First-principles data

optB88-vdW//rev-vdW-DF2 run on breakdown of CCN already adsorbed on iridium (211) into CN* and adsorbed C (remark: not checked against measurements) finished: reaction energy with each species adsorbed separately = -0.48 eV
PBEsol ΔSCF on r²SCAN+rVV10 geometries run on Mo(110) (clean surface), C atom (bonded to 2 C and F, and to 2 Mo of the surface) of intact adsorbed hexafluorobutadiene, at a coverage of 0.89/nm² (remark: not checked against measurements; at best metastable, as a reacted form is lower) finished: core-level C 1s binding-energy shift (relative to C bonded to 2 C and F in gaseous C4F6, after adding the adsorbate-free surface's work function) = -3.35 eV
transition-state theory on ωB97M-V//r²SCAN+rVV10 run on amorphous Al2O3 with 7.2 OH per nm², reaction O-H* + BuCN → O-(BuCN·H)* (BuCN = pentanenitrile), 1.11 nm² cell, gas at 10 Pa (remark: r2SCAN+rVV10 missed its lab check on sticking probabilities; a higher saddle may lie on the way; one patch of a glass that a learned potential made; the slab has a lower form) finished: activation energy of the reaction from the adsorbed state, from the local Arrhenius slope at 250 °C = 1.57 eV, log10 of the rate constant from the adsorbed state in s⁻¹ at 250 °C = -3.5, log10(k_rev/s⁻¹) at 250 °C = 3.4, log10 of the forward rate per site in s⁻¹ at 250 °C, ignoring the reverse reaction = -6.4
r²SCAN run on P21/c-phase ZrO2 with 6.25% Ce on cation sites, the dopants filling adjacent cation planes in turn, with the plane normal along the polar phase's b axis, σ = 0, Zr30Ce2O64 supercell finished: mean strain-clamped static permittivity, electronic plus ionic = 21.0, lowest eigenvalue of the clamped static dielectric tensor = 17.5, median principal value of the static relative permittivity tensor, constant strain = 21.9, largest eigenvalue of the static dielectric tensor at fixed strain = 23.6
a collision-limit estimate on r²SCAN-D4//PBE0-D3(BJ) run on the gas-phase reaction In(iPr)Cl2 → InCl2 + iPr (remark: not checked against measurements) finished: upper bound on log10(k∞/s⁻¹) at 200 °C = -2.5, upper bound on log10(k∞/s⁻¹) at 300 °C = 1.4, upper bound on log10(k∞/s⁻¹) at 400 °C = 4.1
HSE06-D3(BJ)//r²SCAN+rVV10 run on OH-terminated amorphous SiO2 (4.1 OH nm⁻²), reaction Ru(PhEt)(Et-chd) → Ru(PhEt)* + Et-chd (Ru(PhEt)(Et-chd) = (1-ethyl-1,4-cyclohexadiene)(ethylbenzene)ruthenium) at a full inhibitor layer of butylphosphonic acid (bound by BuPO3H2 + OH* → PC4H10O3* + H2O; 3.4 per nm²), 1.45 nm² periodic slab model (remark: not checked against measurements; from a constrained structure, not a true saddle; one patch of a glass that a learned potential made; the constraint may raise the top; the slab has a lower form; the true top may be higher) finished: E_TS − E(separated reactants) = 3.55 eV, E_a from the adsorbed state = 4.52 eV, inhibitor-induced shift in transition-state energy (inhibited minus uninhibited surface, each at its best site) = 3.19 eV
rev-vdW-DF2 run on the reaction Rh(C2H4)2(acac)(g) + 1/2 CH3CH2OH(g) → Rh(s) + 3/2 CH2CO(g) + 2 C2H4(g) + C2H2(g) + CO(g) + 5/2 H2(g), acac: acetylacetonate (remark: this method missed its lab check, putting depositions too far uphill) finished: reaction energy without zero-point or thermal corrections = 6.83 eV, reaction free energy ΔG(T = 200 °C, p_i = 1 bar for each gas) = 1.28 eV, reaction free energy ΔG(T = 300 °C, p_i = 1 bar for each gas) = 0.32 eV, reaction free energy ΔG(T = 400 °C, p_i = 1 bar for each gas) = -0.65 eV
LAK on r²SCAN geometries run on 3C polytype of SiC (F-43m) in which antimony substitutes for 1.56% of the carbon atoms (7.6×10²⁰ dopants per cm³), without spin-orbit coupling, periodic arrangement of neutral dopant atoms, undoped bulk r2SCAN cell dimensions (remark: the same calculation in HSE06 missed its lab check) finished: electron conductivity effective mass = 0.347 m0, bare plasma energy = 1.73 eV